Computed values

* KAc2Cl7 in R-3m: r2SCAN+rVV10 energy separation ΔE to the next valence band 0.00 eV
* Ba2AlTaS6 in R-3m: r²SCAN energy separation ΔE to the next valence band 0.25 eV
* rhombohedral C₁₂H₂₄B₂F₈Na₅NdO₂₁ in R32: r2SCAN+rVV10 energy separation ΔE to the next valence band 0.00 eV
* orthorhombic cesium platinum selenide (Cs₂Pt₃Se₄) in Fmmm: r2SCAN+rVV10 energy separation ΔE to the next valence band 0.32 eV